Calculated properties

With DFT-LDA, we obtain for Zn-Si co-doped wurtzite Al0.75Sc0.25N with 8.33% Zn and 8.33% Si on the cation sites (zero stress, single Al28Sc12Si4Zn4N48 SQS, homogeneous polarization switching via the nonpolar h-BN-like phase) (remark: the same calculation in r2SCAN+rVV10 missed its lab check; real films switch at far lower fields) a theoretical intrinsic coercivity from the steepest slope of the polarization-reversal path, forward of 15.1 MV/cm and an Ec,int from the path's maximum slope, backward direction of 15.2 MV/cm. Calculations on orthorhombic Pca2₁ HfO2 ((011) film, -3% biaxial strain, homogeneous switching via the tetragonal phase) with r2SCAN+rVV10 (remark: this method missed its lab check; real films switch at far lower fields) yield a theoretical intrinsic coercivity from the steepest slope of the polarization-reversal path, forward of 18.0 MV/cm and an Ec,int from the path's maximum slope, backward direction of 18.1 MV/cm. Calculations on polar orthorhombic (Pca21) ZrO2 with Sc on 6.25% of the cation sites and compensating vacancies on 1.56% of the O sites ((111) film at +1% biaxial strain, one quasi-random Zr30Sc2O63 cell, uniform polarization reversal through the tetragonal structure) with r2SCAN meta-GGA (remark: the same calculation in r2SCAN+rVV10 missed its lab check; real films switch at far lower fields) yield a theoretical intrinsic coercivity from the steepest slope of the polarization-reversal path, forward of 7.6 MV/cm and an Ec,int from the path's maximum slope, backward direction of 7.1 MV/cm. Calculations on polar orthorhombic (Pca21) ZrO2 with Nb on 12.5% of the cation sites and N on 6.25% of the anion sites (stress-free, one quasi-random Zr28Nb4O60N4 cell, uniform polarization reversal through the tetragonal structure) with r2SCAN meta-GGA (remark: the same calculation in r2SCAN+rVV10 missed its lab check; the tetragonal structure is distorted; real films switch at far lower fields) yield a theoretical intrinsic coercivity from the steepest slope of the polarization-reversal path, forward of 8.5 MV/cm and an Ec,int from the path's maximum slope, backward direction of 9.9 MV/cm. With DFT (PBEsol), we obtain for Hf0.5Zr0.5O2:(Y,Ta) in the polar Pca2₁ phase, on 6.25% and 6.25% of cation sites respectively (stress-free, single Hf14Zr14Y2Ta2O64 special quasirandom structure, collective polarization reversal through the nonpolar tetragonal intermediate) (remark: the same calculation in r2SCAN+rVV10 missed its lab check; real films switch at far lower fields) a theoretical intrinsic coercivity from the steepest slope of the polarization-reversal path, forward of 13.6 MV/cm and an Ec,int from the path's maximum slope, backward direction of 12.4 MV/cm. Calculations on wurtzite GaN with Ti on 18.8% of the cation sites and compensating vacancies on 6.25% of the cation sites (stress-free, one quasi-random Ga36Ti9N48 cell, uniform polarization reversal through the layered hexagonal structure) with DFT (PBEsol) (remark: the same calculation in r2SCAN+rVV10 missed its lab check; real films switch at far lower fields) yield a theoretical intrinsic coercivity from the steepest slope of the polarization-reversal path, forward of 27.5 MV/cm and an Ec,int from the path's maximum slope, backward direction of 16.4 MV/cm. With r2SCAN meta-GGA, we obtain for wurtzite Al0.67Sc0.33N with Ga on 16.7% of the cation sites ((0001) film at -1% biaxial strain, one quasi-random Al24Sc16Ga8N48 cell, uniform polarization reversal through the layered hexagonal structure) (remark: the same calculation in r2SCAN+rVV10 missed its lab check; real films switch at far lower fields) a theoretical intrinsic coercivity from the steepest slope of the polarization-reversal path, forward of 27.8 MV/cm and an Ec,int from the path's maximum slope, backward direction of 27.9 MV/cm. With r2SCAN meta-GGA, we obtain for wurtzite Ga0.75Sc0.25N with B on 2.08% of the cation sites (stress-free, one quasi-random Ga35Sc12BN48 cell, uniform polarization reversal through the layered hexagonal structure) (remark: the same calculation in r2SCAN+rVV10 missed its lab check; real films switch at far lower fields) a theoretical intrinsic coercivity from the steepest slope of the polarization-reversal path, forward of 25.1 MV/cm and an Ec,int from the path's maximum slope, backward direction of 24.9 MV/cm. With r2SCAN+rVV10, we obtain for HfO2:(Gd,Nb) in the polar Pca2₁ phase, on 3.12% and 3.12% of cation sites respectively (stress-free, single Hf30GdNbO64 special quasirandom structure, collective polarization reversal through the nonpolar tetragonal intermediate) (remark: this method missed its lab check; real films switch at far lower fields) a theoretical intrinsic coercivity from the steepest slope of the polarization-reversal path, forward of 17.4 MV/cm and an Ec,int from the path's maximum slope, backward direction of 17.1 MV/cm. With DFT-LDA, we obtain for polar orthorhombic (Pca21) HfO2 with Y on 6.25% of the cation sites and compensating vacancies on 1.56% of the O sites, with the dopants filling adjacent cation planes in turn, normal to the polar phase's b axis (zero stress, Hf30Y2O63 supercell, homogeneous switching with the polar and spacer layers exchanging roles) (remark: the same calculation in r2SCAN+rVV10 missed its lab check; another path to the same state is lower; real films switch at far lower fields) a theoretical intrinsic coercivity from the steepest slope of the polarization-reversal path, forward of 22.6 MV/cm and an Ec,int from the path's maximum slope, backward direction of 20.5 MV/cm. With DFT (PBEsol), we obtain for polar orthorhombic (Pca21) HfO2 with La on 12.5% of the cation sites and Ta on 12.5% of the cation sites (stress-free, one quasi-random Hf24La4Ta4O64 cell, uniform polarization reversal with oxygen crossing the cation planes, through Pbcm) (remark: the same calculation in r2SCAN+rVV10 missed its lab check; the polar phase is strongly distorted; real films switch at far lower fields) a theoretical intrinsic coercivity from the steepest slope of the polarization-reversal path, forward of 13.2 MV/cm and an Ec,int from the path's maximum slope, backward direction of 16.6 MV/cm. With r2SCAN+rVV10, we obtain for polar orthorhombic (Pca21) HfO2 with Gd on 6.25% of the cation sites and Ta on 6.25% of the cation sites (stress-free, one quasi-random Hf28Gd2Ta2O64 cell, uniform polarization reversal with oxygen crossing the cation planes, through Pbcm) (remark: this method missed its lab check; real films switch at far lower fields) a theoretical intrinsic coercivity from the steepest slope of the polarization-reversal path, forward of 17.4 MV/cm and an Ec,int from the path's maximum slope, backward direction of 17.3 MV/cm. With r2SCAN meta-GGA, we obtain for polar orthorhombic (Pca21) Hf0.5Zr0.5O2 with Y on 6.25% of the cation sites and compensating vacancies on 1.56% of the O sites ((111) film at -2% biaxial strain, one quasi-random Hf15Zr15Y2O63 cell, uniform polarization reversal with oxygen crossing the cation planes, through Pbcm) (remark: the same calculation in r2SCAN+rVV10 missed its lab check; real films switch at far lower fields) a theoretical intrinsic coercivity from the steepest slope of the polarization-reversal path, forward of 16.5 MV/cm and an Ec,int from the path's maximum slope, backward direction of 15.6 MV/cm. With DFT (PBEsol), we obtain for polar orthorhombic ZrO2 (space group 29) with a cation-site Ti fraction of 6.25% ((001) film, -1% biaxial strain, Zr30Ti2O64 SQS cell, homogeneous polarization switching with polar and spacer layers interchanged) (remark: the same calculation in r2SCAN+rVV10 missed its lab check; real films switch at far lower fields) a theoretical intrinsic coercivity from the steepest slope of the polarization-reversal path, forward of 10.7 MV/cm and an Ec,int from the path's maximum slope, backward direction of 10.7 MV/cm. With r2SCAN meta-GGA, we obtain for Al-substituted polar orthorhombic Hf0.5Zr0.5O2 with Al on 6.25% of cation sites and 1.56% of the O sites vacant to compensate it ((111) film with εxx = εyy = +1% in the film plane, one Hf15Zr15Al2O63 SQS supercell, all polar units switched together via the tetragonal phase) (remark: the same calculation in r2SCAN+rVV10 missed its lab check; the tetragonal structure is distorted; real films switch at far lower fields) a theoretical intrinsic coercivity from the steepest slope of the polarization-reversal path, forward of 8.3 MV/cm and an Ec,int from the path's maximum slope, backward direction of 4.0 MV/cm. Calculations on Mg-substituted polar orthorhombic ZrO2 with Mg on 3.12% of cation sites and 1.56% of the O sites vacant to compensate it ((001) film, +2% biaxial strain, Zr31MgO63 SQS cell, homogeneous polarization switching with polar and spacer layers interchanged) with DFT (PBEsol) (remark: the same calculation in r2SCAN+rVV10 missed its lab check; real films switch at far lower fields) yield a theoretical intrinsic coercivity from the steepest slope of the polarization-reversal path, forward of 32.3 MV/cm and an Ec,int from the path's maximum slope, backward direction of 23.3 MV/cm. Calculations on wurtzite AlN with 8.33% Sc on the cation sublattice (zero stress, single Al44Sc4N48 SQS, homogeneous polarization switching via the nonpolar h-BN-like phase) with r2SCAN meta-GGA (remark: the same calculation in r2SCAN+rVV10 missed its lab check; real films switch at far lower fields) yield a theoretical intrinsic coercivity from the steepest slope of the polarization-reversal path, forward of 26.7 MV/cm and an Ec,int from the path's maximum slope, backward direction of 26.8 MV/cm. Calculations on Ca-Ge co-doped wurtzite GaN with 16.7% Ca and 16.7% Ge on the cation sites (zero stress, single Ga32Ca8Ge8N48 SQS, homogeneous polarization switching via the nonpolar h-BN-like phase) with r2SCAN meta-GGA (remark: the same calculation in r2SCAN+rVV10 missed its lab check; real films switch at far lower fields) yield a theoretical intrinsic coercivity from the steepest slope of the polarization-reversal path, forward of 39.2 MV/cm and an Ec,int from the path's maximum slope, backward direction of 40.8 MV/cm. With DFT (PBEsol), we obtain for Hf0.5Zr0.5O2:(Ga,Ta) in the polar Pca2₁ phase, on 12.5% and 12.5% of cation sites respectively (fully relaxed at zero stress, one Hf12Zr12Ga4Ta4O64 special quasirandom structure, uniform switching path that exchanges the polar and spacer layers) (remark: the same calculation in r2SCAN+rVV10 missed its lab check; another path to the same state is lower; real films switch at far lower fields) a theoretical intrinsic coercivity from the steepest slope of the polarization-reversal path, forward of 7.3 MV/cm and an Ec,int from the path's maximum slope, backward direction of 6.1 MV/cm. With DFT-LDA, we obtain for HfO2:(Lu,Ta) in the polar Pca2₁ phase, on 3.12% and 3.12% of cation sites respectively (fully relaxed at zero stress, one Hf30LuTaO64 special quasirandom structure, uniform switching path that exchanges the polar and spacer layers) (remark: the same calculation in r2SCAN+rVV10 missed its lab check; another path to the same state is lower; real films switch at far lower fields) a theoretical intrinsic coercivity from the steepest slope of the polarization-reversal path, forward of 20.7 MV/cm and an Ec,int from the path's maximum slope, backward direction of 20.9 MV/cm. With DFT-LDA, we obtain for wurtzite GaN with 16.7% Sc on the cation sublattice (ε = 0% (biaxial), (0001) film, Ga40Sc8N48 SQS supercell, collective wurtzite-to-wurtzite inversion via the layered-hexagonal geometry) (remark: the same calculation in r2SCAN+rVV10 missed its lab check; real films switch at far lower fields) a theoretical intrinsic coercivity from the steepest slope of the polarization-reversal path, forward of 34.9 MV/cm and an Ec,int from the path's maximum slope, backward direction of 35.2 MV/cm. With r2SCAN meta-GGA, we obtain for Mg-substituted polar orthorhombic Hf0.5Zr0.5O2 with Mg on 3.12% of cation sites and 1.56% of the O sites vacant to compensate it ((111) film with εxx = εyy = +1% in the film plane, one Zr16Hf15MgO63 SQS supercell, all polar units switched together via the tetragonal phase) (remark: the same calculation in r2SCAN+rVV10 missed its lab check; the tetragonal structure is distorted; real films switch at far lower fields) a theoretical intrinsic coercivity from the steepest slope of the polarization-reversal path, forward of 11.4 MV/cm and an Ec,int from the path's maximum slope, backward direction of 9.5 MV/cm. Calculations on Sc,F-codoped polar orthorhombic HfO2 (Pca2₁) with Sc on 6.25% of cation sites and F on 3.12% of anion sites (stress-free, single Hf30Sc2O62F2 special quasirandom structure, collective polarization reversal through the Pbcm intermediate with oxygen crossing the cation planes) with DFT-LDA (remark: the same calculation in r2SCAN+rVV10 missed its lab check; real films switch at far lower fields) yield a theoretical intrinsic coercivity from the steepest slope of the polarization-reversal path, forward of 17.9 MV/cm and an Ec,int from the path's maximum slope, backward direction of 17.8 MV/cm. With DFT (PBEsol), we obtain for Gd,Sc-codoped polar orthorhombic (Pca2_1) ZrO2 with Gd on 3.12% and Sc on 3.12% of the cation sites and compensating vacancies on 1.56% of the O sites (stress-free, single Zr30GdScO63 special quasirandom structure, collective polarization reversal through the Pbcm intermediate with oxygen crossing the cation planes) (remark: the same calculation in r2SCAN+rVV10 missed its lab check; real films switch at far lower fields) a theoretical intrinsic coercivity from the steepest slope of the polarization-reversal path, forward of 15.2 MV/cm and an Ec,int from the path's maximum slope, backward direction of 14.7 MV/cm. Calculations on Co-substituted polar orthorhombic ZrO2 with Co on 6.25% of cation sites and 3.12% of the O sites vacant to compensate it (stress-free, single Zr30Co2O62 special quasirandom structure, collective polarization reversal through the Pbcm intermediate with oxygen crossing the cation planes) with r2SCAN meta-GGA (remark: the same calculation in r2SCAN+rVV10 missed its lab check; real films switch at far lower fields) yield a theoretical intrinsic coercivity from the steepest slope of the polarization-reversal path, forward of 13.9 MV/cm and an Ec,int from the path's maximum slope, backward direction of 13.9 MV/cm. With r2SCAN meta-GGA, we obtain for orthorhombic Pca2₁ ZrO2 (film orientation (111), biaxial strain +3%, switching mode uniform, path with polar and spacer layers exchanged) (remark: the same calculation in r2SCAN+rVV10 missed its lab check; another path to the same state is lower; real films switch at far lower fields) a theoretical intrinsic coercivity from the steepest slope of the polarization-reversal path, forward of 10.0 MV/cm and an Ec,int from the path's maximum slope, backward direction of 10.0 MV/cm. With DFT (PBEsol), we obtain for polar orthorhombic Hf0.5Zr0.5O2 (space group 29) with a cation-site Te fraction of 12.5% (stress-free, single Hf14Zr14Te4O64 special quasirandom structure, collective polarization reversal through the Pbcm intermediate with oxygen crossing the cation planes) (remark: the same calculation in r2SCAN+rVV10 missed its lab check; real films switch at far lower fields) a theoretical intrinsic coercivity from the steepest slope of the polarization-reversal path, forward of 17.7 MV/cm and an Ec,int from the path's maximum slope, backward direction of 18.3 MV/cm. With DFT-LDA, we obtain for wurtzite ZnO with Cd on 25% of the cation sites (stress-free, one quasi-random Zn36Cd12O48 cell, uniform polarization reversal through the layered hexagonal structure) (remark: the same calculation in r2SCAN+rVV10 missed its lab check; real films switch at far lower fields) a theoretical intrinsic coercivity from the steepest slope of the polarization-reversal path, forward of 17.4 MV/cm and an Ec,int from the path's maximum slope, backward direction of 17.3 MV/cm. Calculations on wurtzite AlN with Zn on 16.7% of the cation sites and Hf on 16.7% of the cation sites (stress-free, one quasi-random Al32Zn8Hf8N48 cell, uniform polarization reversal through the layered hexagonal structure) with r2SCAN meta-GGA (remark: the same calculation in r2SCAN+rVV10 missed its lab check; real films switch at far lower fields) yield a theoretical intrinsic coercivity from the steepest slope of the polarization-reversal path, forward of 21.3 MV/cm and an Ec,int from the path's maximum slope, backward direction of 21.0 MV/cm. Calculations on Ta,N-codoped polar orthorhombic Hf0.5Zr0.5O2 (Pca2₁) with Ta on 3.12% of cation sites and N on 1.56% of anion sites (fully relaxed at zero stress, one Zr16Hf15TaO63N special quasirandom structure, uniform switching path that exchanges the polar and spacer layers) with DFT (PBEsol) (remark: the same calculation in r2SCAN+rVV10 missed its lab check; another path to the same state is lower; real films switch at far lower fields) yield a theoretical intrinsic coercivity from the steepest slope of the polarization-reversal path, forward of 15.6 MV/cm and an Ec,int from the path's maximum slope, backward direction of 15.0 MV/cm. Calculations on wurtzite Al0.67Sc0.33N with 16.7% B on the cation sublattice (ε = +1% (biaxial), (0001) film, Al24Sc16B8N48 SQS supercell, collective wurtzite-to-wurtzite inversion via the layered-hexagonal geometry) with r2SCAN+rVV10 (remark: this method missed its lab check; real films switch at far lower fields) yield a theoretical intrinsic coercivity from the steepest slope of the polarization-reversal path, forward of 33.5 MV/cm and an Ec,int from the path's maximum slope, backward direction of 22.9 MV/cm. Calculations on polar orthorhombic Hf0.5Zr0.5O2 (space group 29) with a cation-site Ti fraction of 25% (fully relaxed at zero stress, one Hf12Zr12Ti8O64 special quasirandom structure, uniform switching path that exchanges the polar and spacer layers) with DFT (PBEsol) (remark: the same calculation in r2SCAN+rVV10 missed its lab check; real films switch at far lower fields) yield a theoretical intrinsic coercivity from the steepest slope of the polarization-reversal path, forward of 4.6 MV/cm and an Ec,int from the path's maximum slope, backward direction of 7.5 MV/cm.